Calculations on Zn5CdSe6 (space group P31m) with Stillinger-Weber (force field) yield an energy of mixing from CdSe and ZnSe in the P63mc structure of 5.470 meV/atom.